compound  symmetry  case  method  result
rhombohedral Tl2HfBr6  R-3  -  HSE06  computed band gap 4.06 eV
orthorhombic Al5Si  Cmmm  -  r²SCAN  shear modulus 32 GPa; Young's modulus 86 GPa
(0 1 1) monoclinic Nb2SeF14 surface  P21/c  -  r²SCAN+rVV10  surface energy γ 0.17 J/m^2
cubic Mg3ZnTe4  P-43m  Sb_Te center  the study of a defect in HSE06 (with r²SCAN+rVV10's lattice and size correction)  E_C − E_D (HSE06) 2.41 eV; acceptor transition level of the defect above the valence band maximum (HSE06) 0.97 eV; distance of the deepest charge transition level from the closer band edge, calculated with HSE06 0.97 eV
Ba2MgSi2O7  P-421m  -  DD-r²SCANH with spin-orbit coupling  DD-r2SCANH minimum direct gap minus fundamental gap 0.08 eV
Co4Al3Ge  Im-3m  -  r²SCAN  atomic volume 11.5 Å3/atom
(11-20) rhombohedral LiNi3Ga4 surface  R-3m  -  the study of adsorption in BEEF-vdW (on RPBE's structures)  Bayesian error estimate σ for the adsorption energy of hydrogen (BEEF-vdW) 0.07 eV; BEEF-vdW uncertainty in the adsorption energy of CO 0.11 eV; BEEF-vdW error estimate for the adsorption energy of H relative to that of CO 0.06 eV
half-Heusler MgAuSn  F-43m  -  r²SCAN+rVV10  net magnetization 0.00 μB per atom